Q: What does r2SCAN on HSE06 geometries give for F on O's site next to interstitial F in monoclinic ZrO2 (P21/c) (charge -1, spin 1/2, on the O site with 3 Zr at a mean 2.09 Å, about C1 symmetry, nucleus: Zr with 7 O at 2.07 to 2.32 Å, 3.37 Å from the atom with the most spin) (remark: hardly checked against measurements for such a metal; the orbital term is left out, and may be large; the isotropic part lacks core polarization; in a test radical the isotropic part was over 25% off the all-electron value)?
A: The ⁹¹Zr anisotropic hyperfine coupling constant b (A∥ = a + 2b) is 2.49 MHz.

Q: What does r2SCAN on HSE06 geometries give for a pair made of an Al-on-Hf substitution and an Al-on-Zr substitution (Al_Hf–Al_Zr) in hafnium zirconate (Pc, monoclinic) (polar orthorhombic phase, Hf and Zr in alternate (001) planes, charge -1, spin 1/2, about C1 symmetry, nucleus: Zr with 7 O at 2.01 to 2.40 Å, 2.4 Å from the atom with the most spin) (remark: this charge is never the stable one; the isotropic part lacks core polarization; in a test radical the isotropic part was over 25% off the all-electron value)?
A: The ⁹¹Zr anisotropic hyperfine coupling constant b (A∥ = a + 2b) is -0.32 MHz.